Calculated properties

r²SCAN+rVV10 run on HfZr2N4 [Cmc21, no. 36], spin polarisation off finished: mass density = 8.19 g cm⁻³, cohesive energy = 7.25 eV atom⁻¹
r²SCAN+rVV10 run on Sn2O3 [R-3] finished: MFP below which phonons contribute 50% of κ_lat at 300 K (r²SCAN, BTE) = 186.0 nm, r2SCAN BTE 4ph share of heat-carrying phonon scattering at T = 300 K = 4.0 %
r²SCAN+rVV10 run on Ba3Bi5 [Fdd2, no. 43] finished: mass density = 7.80 g cm⁻³, ΔE vs. competing phases = 1 meV atom⁻¹, cohesive energy = 3.31 eV atom⁻¹, DOS at the Fermi level = 0.40 per eV per atom
DFT-r2SCAN run on SrInBi2 [P4/mmm] finished: redness minus yellowness (a* − b*) = -0.8